DFT-r2SCAN gives Ba3PtAl10O20 (C2/m) an atomic volume of 12.5 Å^3/atom.

r2SCAN+rVV10 gives BaLiTe2 (P4/nmm) an atomic volume of 31.4 Å^3/atom.

DFT-r2SCAN predicts that PaBaPN4 (P2_1/m) has an atomic volume of 15.5 Å^3/atom.

DFT-r2SCAN gives SnHfNa2S4 (P2/m) an atomic volume of 21.9 Å^3/atom.

r2SCAN+U+rVV10 predicts that CrLiCs2I6 (P-3m1) has an atomic volume of 38.3 Å^3/atom.

DFT-r2SCAN gives Ni4Sb3Se5 (R3) an atomic volume of 18.4 Å^3/atom.

r2SCAN+U gives CrV5O12 (C2) an atomic volume of 13.0 Å^3/atom.

r2SCAN+rVV10 gives AgTl2NaSe2 (Ibam) an atomic volume of 26.1 Å^3/atom.

DFT-r2SCAN gives Ta4WGeB2 (I4/mcm) an atomic volume of 13.9 Å^3/atom.

DFT-r2SCAN predicts that Ga8Zn3Ca3 (Immm) has an atomic volume of 18.8 Å^3/atom.

r2SCAN+rVV10 gives Rb2SCl4 (I4/mmm) an atomic volume of 31.3 Å^3/atom.

DFT-r2SCAN predicts that Co9MnTi2 (R3m) has an atomic volume of 11.7 Å^3/atom.

DFT-r2SCAN predicts that Pd3Hf2Mg (P-3m1) has an atomic volume of 17.5 Å^3/atom.

r2SCAN+U predicts that WCa2K3O6 (C2/m) has an atomic volume of 14.9 Å^3/atom.

DFT-r2SCAN gives RhAg2F5 (Cmcm) an atomic volume of 16.0 Å^3/atom.

r2SCAN+rVV10 gives C16H10F6N2O2Pd (P-1) an atomic volume of 10.1 Å^3/atom.